HSE06-D3(BJ)//r2SCAN+rVV10 run on amorphous SiO2 surface bearing 4.1 OH per square nanometer, etch step (*O)Si(OH)3 + H2O(g) + H2O(g) → *OH + H2O(g) + Si(OH)4(g) (H2O breaking the last Si-O back bond, with a second H2O as the proton's relay; once the site has reacted with 2 H2O), reacting Si initially has O nearest neighbors at 1.61, 1.61, 1.63 and 1.65 Å and loses its bond to the one at 1.63 Å, 1.45 nm² cell (remark: one patch of a glass that a learned potential made; one site of one small amorphous model; the surface is metastable, as it has a lower form) finished: theoretical gap of the thin slab with its surface states (before the step) = 7.34 eV, highest occupied level of the slab (before the step, relative to vacuum) = -8.99 eV, lowest unoccupied level of the slab (before the step, relative to vacuum) = -1.65 eV, theoretical gap of the thin slab with its surface states (at the transition state) = 6.29 eV, theoretical gap of the thin slab with its surface states (after the step, with any gaseous product gone) = 7.51 eV, highest occupied level of the slab (after the step, with any gaseous product gone, relative to vacuum) = -8.92 eV
HSE06-D3(BJ)//r2SCAN+rVV10 run on Si(100)-(2×1), with one Cl on each dimer atom, etch step (*Si)2(*SiCl)Si• + HCl(g) → (*Si)2(*SiCl)SiCl + H(g) (the dangling bond taking Cl from HCl), 1.18 nm² cell (remark: its k-points omit Γ, so the gap may be too wide) finished: theoretical gap of the thin slab with its surface states (before the step) = 1.48 eV, highest occupied level of the slab (before the step, relative to vacuum) = -6.25 eV, lowest unoccupied level of the slab (before the step, relative to vacuum) = -4.78 eV, theoretical gap of the thin slab with its surface states (after the step, with any gaseous product gone) = 1.95 eV, highest occupied level of the slab (after the step, with any gaseous product gone, relative to vacuum) = -6.54 eV, lowest unoccupied level of the slab (after the step, with any gaseous product gone, relative to vacuum) = -4.58 eV